{"compound": "gaseous FeCp(SiH3)(CO)2", "system": "name: dicarbonyl(cyclopentadienyl)(silyl)iron", "method": "ωB97X-D3(BJ)", "Cp–Fe–Si bond angle [°]": 120}